According to DFT-PBE, K1 Na1 Nb1 O6 Ta1 [R3] (remark: doubtful) has a directionally averaged hole effective mass (harmonic mean) of 4.591 m₀.
According to PBE+D3, Cd1 O4 Zn3 [Cm] has a directionally averaged hole effective mass (harmonic mean) of 0.263 m₀.